amorphous HfO$_{2}$ surface bearing 6.7 OH groups per nm², reaction O-H* + HfCp(NMe2)3 → O-Hf(C5H5)(NMe2)2* + HNMe2 (HfCp(NMe2)3 = (cyclopentadienyl)tris(dimethylamido)hafnium) at a full inhibitor layer of 1-octanethiol (bound by OctSH + OH* → C8H17S* + H2O; 4.2 per nm²), 1.19 nm² cell, gas at 10 Pa
functional: transition-state theory on optB88-vdW//r²SCAN+rVV10
remark: not checked against measurements; from a constrained structure, not a true saddle; one patch of a glass that a learned potential made; with estimated vibrations
log10 of the rate constant from the adsorbed state in s⁻¹ at 250 °C: -120.2